Calculated properties

DFT (r2SCAN) run on Nd(CO3)2 (C2/c), (101) surface finished: WF = 5.42 eV